When Ga2BC2 [I4/mmm] is calculated with MACE-MPA-0 (machine-learned potential), the minimum optical phonon frequency ω_min at the Γ point (imaginary modes negative) is -173.8 cm⁻¹.